We ran r2SCAN on Al7Cu16Tm6 (space group Fm-3m) and found that its PDOS(EF) of thulium 5d orbitals per eV per atom of Tm is 0.90, its PDOS(EF) of copper 3d orbitals per eV per atom of Cu is 0.11 and its PDOS(EF) of aluminum 3p orbitals per eV per atom of Al is 0.47.
When Al2MgSi6O16 (space group P1) is calculated with r2SCAN, the m*_DOS (electrons) is 0.53 mₑ, the effective conduction band density of states (300 K) is 9.8e+18 per cm³, the gap to the next-higher conduction band is 2.05 eV, the hole effective mass mh* is 13 mₑ, the m*_DOS,h is 9.8 mₑ and the effective density of states for holes at T = 300 K is 7.7e+20 per cm³.
When Fe2La2Ge2C (space group C2/m) is calculated with r2SCAN, the enthalpy of formation is -0.53 eV/atom.
We ran r2SCAN+rVV10 shifted to the HSE06 gap on BiSrRbBr6 (space group P-31c) and found that its long-wavelength index of refraction is 1.87, its high-frequency dielectric constant ε∞ is 3.51, its index of refraction n for 589 nm light is 1.94, its birefringence in the long-wavelength limit is 0.010, its birefringence at 589 nm is 0.012 and its Abbe number is 18.
We ran r2SCAN on Mg2Pd3Pt3 (space group Pmmm) and found that its K0 is 172 GPa.
When Mo4Ta3Ti2 (space group P-3m1) is calculated with r2SCAN, the principal EFG component Vzz at the Ti site is 0.11 ×10²¹ V/m², the asymmetry parameter of the electric field gradient at Ti is 0.00, the modulus of the titanium nuclear quadrupole coupling e²Qq/h is 0.676 MHz and the maximum titanium nuclear quadrupole resonance (NQR) frequency is 0.145 MHz.
We ran r2SCAN+U on FeCuSr2O6 (space group P4/mmm) and found that its net magnetization is 0.04 Bohr magnetons per atom.
We ran HSE06 on ZrAg2Rb2Se2S2 (space group C2) and found that its calculated smallest direct band-gap energy Eg,dir is 3.18 eV and its calculated band gap in the presence of spin-orbit coupling is 2.75 eV.
When InCuCe (space group P-62m) is calculated with r2SCAN, the worst-axis ρ0λ is 65.1 ×10⁻¹⁶ Ω m².
We ran r2SCAN+rVV10 on ScKBr4 (space group C2/c) and found that its effective hole mass mh parallel to [10−1] is 1.6 mₑ, its hole mass along the b-axis is 2.4 mₑ and its hole effective mass at 23° from [101] is 12 mₑ.
We ran r2SCAN+rVV10 on La5AsS4 (space group I4/mmm) and found that its K0 is 84 GPa.
When Ag2B2SeS3 (space group C2) is calculated with r2SCAN, the mean energy of the filled sulfur 3p states measured from the valence band edge is -3.98 eV.
When AlYH6 (space group R-3m) is calculated with r2SCAN, the mean atoms-in-molecules (AIM) basin volume for Y is 13.8 Å^3, the mean atoms-in-molecules (AIM) basin volume for Al is 4.3 Å^3 and the mean atoms-in-molecules (AIM) basin volume for H is 8.2 Å^3.
We ran r2SCAN on Y8P4S3 (space group C2/m) and found that its PDOS(EF) of yttrium 4d orbitals per eV per atom of Y is 0.68, its PDOS(EF) of phosphorus 3p orbitals per eV per atom of P is 0.085 and its PDOS(EF) of sulfur 3p orbitals per eV per atom of S is 0.072.
We ran r2SCAN+rVV10 on C11H12O2S2 (space group P21) and found that its elastic tensor component C44 is 1.3 GPa, its elastic tensor component C55 is 8.1 GPa, its elastic tensor component C66 is 7.7 GPa, its elastic tensor component C15 is 3.1 GPa, its elastic tensor component C25 is 0.4 GPa and its elastic tensor component C35 is 3.7 GPa.
When Fe7Ir (space group Im-3m) is calculated with r2SCAN, the interband contribution to ε2 at 0.5 eV is 69, the interband contribution to ε2 at 0.75 eV is 40, the interband contribution to ε2 at 1 eV is 31, the interband contribution to ε2 at 1.25 eV is 30, the interband contribution to ε2 at 1.5 eV is 25 and the interband contribution to ε2 at 2 eV is 20.
We ran r2SCAN+rVV10 on cesium tetrabromozincate (Cs2ZnBr4) (space group Pnma) and found that its hole mass along the b-axis is 0.53 mₑ, its mh* along c is 8.7 mₑ and its hole mass along the a-axis is 8.7 mₑ.
We ran r2SCAN on AlBa3 (space group Cmcm) and found that its elastic tensor component C44 is 5.9 GPa, its elastic tensor component C55 is 7.9 GPa and its elastic tensor component C66 is 10.9 GPa.
We ran r2SCAN on ScTiIr (space group Pnma) and found that its average Bader charge of Sc is 1.56 e, its average Bader charge of Ti is 1.29 e and its average Bader charge of Ir is -2.86 e.
When Al5PdRhBa (space group Imm2) is calculated with r2SCAN, the 3p orbital population per Al atom (occupied states) is 2.2 and the centre of gravity of the occupied Al 3p states with respect to the Fermi energy is -3.03 eV.
We ran r2SCAN on Al3PtU2 (space group P63/mmc) and found that its closest U–U contact distance is 2.58 Å and its NN Pt–Al separation is 2.61 Å.
When Ta2Sr3O2N4 (space group I4/mmm) is calculated with r2SCAN, the 400–700 nm absorption cross section per volume of a sphere in water in the small-particle limit is 4.8 μm²/μm³ and the 700–1350 nm absorption cross section per volume of a sphere in water in the small-particle limit is 1.6 μm²/μm³.
We ran r2SCAN on WFe5Ir6 (space group Immm) and found that its worst-axis ρ0λ is 28.4 ×10⁻¹⁶ Ω m².
When InAgSc2 (space group P4/mmm) is calculated with r2SCAN, the 3d orbital population per Sc atom (occupied states) is 1.8, the centre of gravity of the occupied Sc 3d states with respect to the Fermi energy is -1.73 eV, the 4d orbital population per Ag atom (occupied states) is 9.7, the centre of gravity of the occupied Ag 4d states with respect to the Fermi energy is -5.37 eV, the 5s orbital population per In atom (occupied states) is 1.2 and the centre of gravity of the occupied In 5s states with respect to the Fermi energy is -5.94 eV.